Computed values

According to r2SCAN meta-GGA, Cs3AuGe4 (Pmmn) (+1.2% biaxial strain in the (001) plane) has a strain-induced change in total energy of 0.706 meV/atom and a ⟨σ_∥⟩ (tension positive) of 0.385 GPa.
According to GGA-PBEsol, Zr2N2O (I4/mmm) (+3% biaxial strain in the (100) plane, other dimensions held) has a strain-induced change in total energy of 32.71 meV/atom and a ⟨σ_∥⟩ (tension positive) of 9.615 GPa.
At the PET-OMat-S (machine-learned potential) level, MnFe2CoNi (Fmm2) (+2% uniaxial strain along [010]) shows a strain-induced change in total energy of 1.465 meV/atom and a uniaxial stress (tension positive) of 2.208 GPa.
At the rVV10 level, C5H5ClIN (P21/m) (-1.5% uniaxial strain along [001]) shows a strain-induced change in total energy of 0.160 meV/atom and a uniaxial stress (tension positive) of -0.249 GPa.
According to PET-MAD-S 1.6 (machine-learned potential), Pt2Al (Pnma) (+2.4% biaxial strain in the (010) plane) has a strain-induced change in total energy of 9.615 meV/atom and a ⟨σ_∥⟩ (tension positive) of 4.180 GPa.
According to MACE-MPA-0 (machine-learned potential), Co5Ir (P4/mmm) (-0.5% biaxial strain in the (001) plane) has a strain-induced change in total energy of 0.499 meV/atom and a ⟨σ_∥⟩ (tension positive) of -1.406 GPa.
At the r2SCAN+D3(BJ)-ATM level, KNbO3 (Pm-3m) (-1% uniaxial strain along [001]) shows a strain-induced change in total energy of 1.669 meV/atom and a uniaxial stress (tension positive) of -4.274 GPa.
According to GGA-PBEsol, tetragonal calcium titanate (-4.5% biaxial strain in the (001) plane, other dimensions held) has a strain-induced change in total energy of 63.58 meV/atom and a ⟨σ_∥⟩ (tension positive) of -22.58 GPa.
According to r2SCAN meta-GGA, Ag4Al3 (I4mm) (+2.4% biaxial strain in the (001) plane) (remark: doubtful) has a strain-induced change in total energy of 4.394 meV/atom.
According to PET-MAD-S 1.6+D3(BJ) (machine-learned potential), Ge3Si3N8 (R3) (+1.5% biaxial strain in the (0001) plane) has a strain-induced change in total energy of 7.960 meV/atom and a ⟨σ_∥⟩ (tension positive) of 8.131 GPa.
At the r2SCAN meta-GGA level, GaAlBi2 (Pmm2) (+1.5% biaxial strain in the (001) plane) (remark: doubtful) shows a strain-induced change in total energy of 2.938 meV/atom.
According to SevenNet-l3i5 (machine-learned potential), Ce2O2Cl5 (Cmmm) (-0.75% biaxial strain in the (010) plane) has a strain-induced change in total energy of 1.084 meV/atom and a ⟨σ_∥⟩ (tension positive) of -0.786 GPa.
According to GGA-PBEsol, chalcopyrite CdGeP2 (I-42d) (+3% biaxial strain in the (001) plane) has a strain-induced change in total energy of 11.13 meV/atom and a ⟨σ_∥⟩ (tension positive) of 2.623 GPa.
At the PET-OMat-S (machine-learned potential) level, La4Pb2O (I4/mmm) (-2.4% uniaxial strain along [100]) shows a strain-induced change in total energy of 3.761 meV/atom and a uniaxial stress (tension positive) of -1.657 GPa.
At the GGA-PBEsol level, Zn4TeSSe2 (Cm) (+2.4% uniaxial strain along [010], other dimensions held) shows a strain-induced change in total energy of 3.285 meV/atom and a uniaxial stress (tension positive) of 2.296 GPa.
At the PET-OMAD-S (machine-learned potential) level, Cd5S4Se (R3m) (+1% biaxial strain in the (0001) plane) shows a strain-induced change in total energy of 1.443 meV/atom and a ⟨σ_∥⟩ (tension positive) of 0.921 GPa.
At the PET-OMAD-S (machine-learned potential) level, La2Ir3CuGa4 (P-4m2) (-2% biaxial strain in the (110) plane) shows a strain-induced change in total energy of -0.009 meV/atom and a ⟨σ_∥⟩ (tension positive) of -0.073 GPa.
According to PET-OMat-S+D3(BJ) (machine-learned potential), ZrTiSe2H2Br2 (R3m) (-2.25% biaxial strain in the (0001) plane) has a strain-induced change in total energy of 11.66 meV/atom and a ⟨σ_∥⟩ (tension positive) of -5.010 GPa.
At the MACE-MPA-0+D3(BJ) (machine-learned potential) level, Zn2Cd2SSeTe2 (Amm2) (-0.8% biaxial strain in the (001) plane) shows a strain-induced change in total energy of 0.480 meV/atom and a ⟨σ_∥⟩ (tension positive) of -0.353 GPa.
According to r2SCAN meta-GGA, NiAgCu12Ge2 (Imm2) (-3.6% biaxial strain in the (001) plane) (remark: doubtful) has a strain-induced change in total energy of 24.72 meV/atom.
According to GGA-PBEsol, wolframite indium tantalate (P2/c) (-2% uniaxial strain along [100]) has a strain-induced change in total energy of 2.138 meV/atom and a uniaxial stress (tension positive) of -2.641 GPa.
At the r2SCAN+D3(BJ) level, C8H10N2O6 (P1) (-1.2% uniaxial strain along [100]) shows a strain-induced change in total energy of 0.069 meV/atom and a uniaxial stress (tension positive) of -0.191 GPa.
According to MACE-MPA-0 (machine-learned potential), Sr2Au3Ag4 (Fmmm) (-0.75% uniaxial strain along [001]) has a strain-induced change in total energy of 0.291 meV/atom and a uniaxial stress (tension positive) of -0.556 GPa.
According to MACE-MPA-0 (machine-learned potential), Zr8Fe3Pt (C222) (+2.4% shear strain between [001] and [010]) has a strain-induced change in total energy of 0.752 meV/atom and a shearing stress (τ) of 0.525 GPa.